Computed values

triclinic SnGeSiS6 (space group P-1) by r2SCAN+rVV10 → theoretical density 3.29 g cm⁻³, energy above the convex hull of competing phases 4 meV per atom, atomization energy per atom 3.98 eV atom⁻¹
tetragonal AgMg2(PO4)2 (space group I4cm) by r2SCAN meta-GGA → maximum on-site magnetic moment 0.43 Bohr magnetons, saturation magnetisation μ_0M_s 0.00 T, energy change from FM to the most stable non-FM ordering -74 meV per magnetic atom
rhombohedral Ba3B2Te6 (space group R-3c) by diffusion Monte Carlo on cohesion (with LDA's fixed nodes) → DMC atomization energy per atom 3.95 eV atom⁻¹
tetragonal InO (space group I4/mmm) by r2SCAN+U → V/N 18.2 Å^3/atom
orthorhombic MgMn4Ge3 (space group Cmcm) by r2SCAN meta-GGA → net magnetic moment μ 0.00 Bohr magnetons per atom
rhombohedral Ni2FeNbO6 (space group R3) by PBE0 → calculated band-gap energy 3.96 eV
monoclinic TiTa2AgZnSn2Ge (space group Pm) by r2SCAN meta-GGA → ΔEf -0.15 eV atom⁻¹
triclinic Gd2IrO5 (space group P-1) by r2SCAN meta-GGA (remark: the magnetic order is undecided) → net magnetic moment μ 0.00 Bohr magnetons per atom
Ag2ZnPtS4 (space group R-3m) by r2SCAN+rVV10 → ΔEf -0.26 eV atom⁻¹
tetragonal Mn2B (space group I4/mcm) by r2SCAN meta-GGA → maximum on-site magnetic moment 2.62 Bohr magnetons, saturation magnetisation μ_0M_s 0.03 T, unsigned degree of spin polarisation at EF 39 %, energy change from FM to the most stable non-FM ordering -277 meV per magnetic atom
BeMnAl2O6 (space group Pna21) by HSE06 hybrid DFT → ΔEf -2.65 eV atom⁻¹
ZrCO4 (space group I-42m) by r2SCAN+rVV10 → V/N 9.2 Å^3/atom